[DFT (r2SCAN)] ordered YPd2In0.5Al0.5 [P-3m1, No. 164]: nearest-neighbour bond length d(Pd–Al) = 2.66 Å, nearest-neighbour bond length d(Pd–In) = 2.70 Å, nearest-neighbour bond length d(Y–Pd) = 2.93 Å
[DFT (r2SCAN)] La5Au2Ga [I4/mcm, No. 140]: nearest-neighbour Au–Au distance = 3.13 Å, nearest-neighbour bond length d(La–Au) = 3.17 Å, nearest-neighbour bond length d(La–Ga) = 3.37 Å
[DFT (r2SCAN)] Sr2PtAu [P21/m, No. 11]: nearest-neighbour bond length d(Pt–Au) = 2.87 Å, nearest-neighbour bond length d(Sr–Pt) = 3.17 Å
[DFT (r2SCAN)] Sr11Ru4O24 [I41/a, No. 88]: nearest-neighbour bond length d(Ru–O) = 1.86 Å, nearest-neighbour bond length d(Sr–O) = 2.37 Å
[r2SCAN+rVV10] C9H7Mo2N7O6 [P-1, No. 2]: nearest-neighbour bond length d(N–H) = 1.03 Å, nearest-neighbour bond length d(C–H) = 1.08 Å, nearest-neighbour bond length d(C–N) = 1.30 Å, nearest-neighbour N–N distance = 1.31 Å, nearest-neighbour C–C distance = 1.38 Å, nearest-neighbour bond length d(Mo–O) = 1.69 Å
[r2SCAN+rVV10] Na2Ag2CdBr6 [C2/m]: nearest-neighbour bond length d(Cd–Br) = 2.73 Å, nearest-neighbour bond length d(Ag–Br) = 2.80 Å, nearest-neighbour bond length d(Na–Br) = 2.90 Å
[DFT (r2SCAN)] BaGa2O4 [Cc, No. 9]: nearest-neighbour bond length d(Ga–O) = 1.85 Å, nearest-neighbour bond length d(Ba–O) = 2.57 Å
[DFT (r2SCAN)] Sc3ZnN [Imma]: nearest-neighbour bond length d(Sc–N) = 2.20 Å, nearest-neighbour bond length d(Sc–Zn) = 2.77 Å